Simulation summary

DFT-PBEsol run on BeHg2ZnTe4 (space group R3m) finished: lowest optical phonon frequency at Γ (imaginary shown as negative) = 18.20 1/cm